Calculated properties

## Pb₃Cd₅S₆Te₂ in Cm, As at the S position (site 2 of 6), 1 in 12
DFT (r2SCAN) results
substitution energy: 2.10 eV

## BaInBi₄ in F-43m, Mg at the In position, 1 in 4
r2SCAN+SOC results
substitution energy: 0.51 eV

## BaYIn2 in P4/mmm, Ca substituting for Ba, 1 in 8
DFT (r2SCAN) results
substitution energy: 0.33 eV

## Zr₂Si₂TeSe in P4mm, As at the Si position, 1 in 8
hybrid DFT (HSE06) results
substitution energy: -0.19 eV

## Ga₃NAs₂ in C222₁, In at the Ga position (next to 2 N), 1 in 12
DFT (PBEsol) results
remark: doubtful: it relaxed to a cell whose proportions differ from the given one's by over 8%
substitution energy: 0.50 eV

## Pb₅CdSe₃Te₃ in P3m1, S at the Te position (site 3 of 3), 1 in 12
SevenNet-l3i5 (machine-learned potential) results
substitution energy: -0.10 eV

## Ir₈In in I4/mmm, Cu at the Ir position (next to 2 In and 10 Ir), 1 in 24
DFT (r2SCAN) results
substitution energy: 0.01 eV

## Ir2Si in Pnma, Li substituting for Si, 1 in 8
r2SCAN+SOC results
remark: doubtful: it includes the strain energy of another functional's geometry
substitution energy: 1.08 eV

## Sr7Ag3 in P63mc, Au substituting for Ag, 1 in 12
DFT (PBEsol) results
substitution energy: -1.06 eV

## Ga₂AlAs₂Sb in P3m1, Te at the As position (site 1 of 4), 1 in 12
hybrid DFT (HSE06) results
remark: doubtful
substitution energy: 0.94 eV

## Sc₂CrSbO₈ in Cmmm, Hf at the Sc position, 1 in 8
DFT (PBEsol) results
substitution energy: -1.33 eV

## RuCuO₄ in Pnc2, Sn at the Ru position, 1 in 4
mBEEF results
remark: doubtful: it includes the strain energy of another functional's geometry
substitution energy: -0.42 eV

## Sn₃ZnO₄ in Amm2, Cd at the Zn position (site 1 of 2), 1 in 4
TM results
remark: doubtful: it includes the strain energy of another functional's geometry
substitution energy: 0.20 eV

## HfSnPt₂Se₈ in P2/m, Fe at the Pt position (site 2 of 2), 1 in 4
rev-vdW-DF2 results
substitution energy: 0.42 eV

## PbSnSe₂ in P-1, P at the Se position (next to 2 Pb and 4 Sn), 1 in 12
PET-MAD-S 1.6 (machine-learned potential) results
substitution energy: 1.13 eV

## Nb₂IrPdSi₂ in Pmc2₁, Ge at the Si position (site 1 of 2), 1 in 8
MACE-MPA-0 (machine-learned potential) results
substitution energy: 0.78 eV